Computed values

| crystal | space group | case | experiment | method | remark | result |
|---|---|---|---|---|---|---|
| Rb₃RhH₆ | Fm3̄m | (110)-oriented surface, 12.2 Å film | - | DFT-HSE06 | - | specific surface energy 0.33 J m-2 |
| Mg₄MnCd₃S₄Te₄ | Cm | - | - | DFT-HSE06 | - | highest spin magnetic moment among all atomic sites 4.512 Bohr magnetons; mixing energy relative to MgCdSTe and MgMnSTe in the Pmc21 structure -0.447 meV atom⁻¹ |
| MgCdZn₂S₄ | I4̄2m | point defect O_S, 1 in 20 | - | DFT-HSE06 | - | energy of substitution -0.69 eV |
| MoRu₃Al₂ | P4/mmm | (101)-oriented surface, 8.5 Å film | - | vdW-DF3-opt2 | doubtful: it includes the strain energy of another functional's geometry | specific surface energy 3.06 J m-2 |
| Ti₂Ni | Fmmm | - | - | DFT-r2SCAN | - | density ρ 5.920 g/cm³; ⟨dNN⟩ 2.604 Å; Ni–neighbour distance averaged over the 8 closest atoms 2.605 Å |
| Ba₃Rh₇B₂ | C2/m | point defect V_Rh⁰ (6-fold site), 36-atom cell, from the pure elements | - | r²SCAN+D3(BJ)+SOC | doubtful: it includes the strain energy of another functional's geometry | formation energy 1.41 eV |
| Na2Tl3Br5 | - | (100) film, about 13 Å thick (on the ordered crystal's own axes) | - | DFT-r2SCAN | - | ionization energy 6.07 eV |
| MgAg₂TiSe₄ | I4̄ | - | - | DFT-r2SCAN | - | single-crystal elastic constant C13 46.42 GPa; single-crystal elastic constant C33 59.47 GPa; single-crystal elastic constant C44 13.04 GPa; polycrystalline Poisson's ratio ν (Hill average) 0.402; polycrystalline longitudinal sound velocity 3.708 km s⁻¹; transverse elastic wave velocity in the polycrystal 1.503 km s⁻¹ |
| LaRuFeP₂ | I4̄m2 | - | - | mTASK | - | average DOS within approximately ±0.2 eV of the Fermi level 0.562 states/eV per atom |
| Cs₃SbTe₃ | R3m | point defect Zn_Sb, 1 in 4 | - | r²SCAN+rVV10 | - | energy of substitution 0.57 eV |
| MgZrTiO5 | C2/m | (100) surface, 10.0 Å film | - | DFT-r2SCAN | - | CBM depth below vacuum 4.34 eV |
| Sr₂Pd₃Ge | R3̄m | - | - | DFT-r2SCAN | - | cell parameter a 5.766 Å; lattice constant c 12.73 Å |
| fluorite-type RaF₂ | - | (110)-oriented surface, 6.7 Å film | - | r²SCAN+D4+SOC | - | CBM depth below vacuum 0.56 eV |
| Ca₂MnPt₄Ga₃ | P4̄m2 | point defect Ca_Pt⁰ (site 2 of 3), 30-atom cell | - | DFT-r2SCAN | - | average DOS within approximately ±0.4 eV of the Fermi level 0.426 states/eV per atom; degree of spin polarisation around EF -7.72 %; net μ_spin per cell 13.13 Bohr magnetons; highest spin magnetic moment among all atomic sites 4.096 Bohr magnetons |
| corundum-type In₂S₃ | - | point defect Al_In, 1 in 12 | undoped In2S3 (β, I41/amd): band gap = 2.0 eV | EV93 | - | computed maximum bandgap in the neighbourhood of the Fermi energy 1.143 eV; computed energy gap between occupied and unoccupied states 1.143 eV |
| Sr₂Rh₃Sn | R3̄m | point defect Ba_Sr, 1 in 8 | - | mBEEF | - | average DOS within approximately ±0.4 eV of the Fermi level 0.554 states/eV per atom |
| ScTaO4 | Pmn21 | (100) surface, 7.8 Å film | - | DFT-PBEsol | - | specific surface energy 0.55 J m-2 |
| LaSnSe | P4/nmm | (100) surface, 4.2 Å film | - | DFT-r2SCAN | - | work function Φ 4.82 eV |
| L12 Au₃Cu | - | point defect Lu_Au, 1 in 24 | - | DFT-PBEsol | - | average DOS within approximately ±0.4 eV of the Fermi level 0.320 states/eV per atom |
| FrICl₂ | R3̄m | (101̄0)-oriented surface, 10.9 Å film | - | LAK | doubtful: it includes the strain energy of another functional's geometry | specific surface energy 0.17 J m-2 |
| Ag₃TeSe₂SF | Cm | - | - | DFT-PBEsol | - | computed bandgap 0.57 eV |
| Mg₃InAlN₄ | Cc | point defect V_N⁰ (next to 2 Al and 3 Mg), 36-atom cell | - | DFT-HSE06 | - | computed maximum bandgap in the neighbourhood of the Fermi energy 1.965 eV; computed energy gap between occupied and unoccupied states 0.000 eV |
| Mg₂Zn₂Se₃Te | Cm | - | - | DFT-HSE06 | - | cell parameter a 13.87 Å; unit cell dimension b 4.209 Å; lattice constant c 7.309 Å; density ρ 4.294 g/cm³; ⟨dNN⟩ 2.523 Å; angle β between the conventional lattice vectors a and c 99.68 ° |
| Nb2Pt | - | (101) film, about 12 Å thick, with Ta for the outermost Nb | - | DFT-r2SCAN | - | average DOS within approximately ±0.2 eV of the Fermi level 1.000 states/eV per atom |
| BaPtZnIn | R3m | - | - | MACE-MPA-0 (machine-learned potential) | - | single-crystal elastic constant C44 19.43 GPa; polycrystalline Poisson's ratio ν (Hill average) 0.327; polycrystalline longitudinal sound velocity 3.165 km s⁻¹; transverse elastic wave velocity in the polycrystal 1.606 km s⁻¹; Debye temperature from elastic constants 178.3 K |
| Mg₃BeCd₂Se₆ | P1 | - | - | SevenNet-l3i5 (machine-learned potential) | - | formation energy from the elements -0.95 eV atom⁻¹ |
| Sr₂La₂O₅ | Cmce | - | - | r²SCAN+D3(BJ)-ATM | doubtful | mh* (harmonic average over directions) 1.556 m₀ |
| Zn₂GeO₄ | R3̄ | point defect V_O⁰ (site 3 of 4), 42-atom cell | - | DFT-r2SCAN | - | mean radial displacement of the defect's first coordination shell (positive outward) 0.073 Å; largest host-atom relaxation distance 0.689 Å |
| TiFePt₂ | P4/mmm | point defect V_Fe⁰, 32-atom cell, from the pure elements | - | PET-OMat-S (machine-learned potential) | - | formation energy 1.28 eV |
| NiPt3Si8 | Pm-3m | - | - | DFT-r2SCAN | - | average DOS within approximately ±0.4 eV of the Fermi level 0.278 states/eV per atom |
| La₅Pb₃Se | P6₃/mcm | point defect Xeᵢ⁰, 36-atom cell | - | HSE12 | - | average DOS within approximately ±0.4 eV of the Fermi level 0.501 states/eV per atom |
| Y₂NiZn | Fm3̄m | (110)-oriented surface, 4.8 Å film | - | DFT-PBEsol | - | work function Φ 3.20 eV |